HSE06 hybrid DFT predicts that Ba₈PbGeP₂ (space group P4/mmm) (2 + 2 superlattice) has a ΔH_f of -0.75 eV per atom. HSE06 hybrid DFT gives intermetallic NbCuNi (space group Imma) (1 + 1 superlattice) (remark: doubtful: it includes the strain energy of another functional's geometry) a ΔH_f of 0.14 eV per atom. DFT (PBEsol) gives zirconium copper phosphide (Zr₄CuP) (space group P4/mcc) a ΔH_f of -0.63 eV per atom. SG4 gives ordered Ba₀.₅Sr₀.₅Zn₂Bi₂ (space group P4/mmm) (1 + 1 superlattice) (remark: doubtful: it includes the strain energy of another functional's geometry) a ΔH_f of -0.34 eV per atom. SevenNet-l3i5 (machine-learned potential) predicts that intermetallic Ag₃Al (space group Pmmn) has a ΔH_f of -0.07 eV per atom. r2SCAN meta-GGA gives hafnium digermanide (space group Cmcm) a ΔH_f of -0.48 eV per atom. PET-OMat-S (machine-learned potential) predicts that intermetallic Ti₃MoCu₂ (space group P4/mmm) has a ΔH_f of -0.10 eV per atom. RPA@PBEsol predicts that intermetallic FeCo₂Zn (space group Fm-3m) (remark: doubtful: it includes the strain energy of another functional's geometry) has a ΔH_f of -0.05 eV per atom.